Simulation summary

Q: What does PBEsol ΔSCF on r2SCAN geometries give for C on O's site next to Y on Zr's site in monoclinic ZrO2 (P21/c) (charge +3, on the O site with 3 Zr at 2.05 to 2.16 Å, atom: Y with 6 O at 2.12 to 2.30 Å, part of the defect) (remark: such values missed their lab check, which had only other elements)?
A: The Y 3d binding energy minus that of yttrium substituting for zirconium in charge state -1 is 1.10 eV.